We ran GGA-PBE on Pb$_5$SnS$_4$Se$_2$ (space group C2/m, monoclinic) (uniaxial strain ∥ [010]: +3%) and found that its atomic volume is 28 Å^3/atom. When CdGa$_2$S$_4$ (space group Fd$\bar{3}$m, cubic) (lattice fixed to that of CdIn$_2$S$_4$) is calculated with GGA-PBEsol, the average nearest-neighbor distance is 2.573 Å and the mean bond length between the Ga site and its 6 nearest neighbours is 2.564 Å.